Simulation summary

intermediate in the gas-phase formation of WHCl4 and AlH2Cl from WCl5 and AlH3 via ligand exchange, doublet, with both the old and the new bonds, off the path / ωB97X-V / Al-Cl internuclear distance for the bond formed in going from reactants to products: 2.28 Å / Mayer bond order of the Al–Cl bond formed in the reaction: 0.69
the reactant complex of the gas-phase protolysis AlCl3 + (CH3)3CNH2 → Al((CH3)3CNH)Cl2 + HCl, singlet / ωB97X-D3(BJ) / interatomic distance R(Al-Cl) for the bond cleaved during the reaction: 2.12 Å / Al-Cl MBO (bond broken on reaction): 1.13 / interatomic distance R(H-N) for the bond cleaved during the reaction: 1.02 Å / H-N MBO (bond broken on reaction): 0.94 / Al-N internuclear distance for the bond formed in going from reactants to products: 1.99 Å / Mayer bond order of the Al–N bond formed in the reaction: 0.64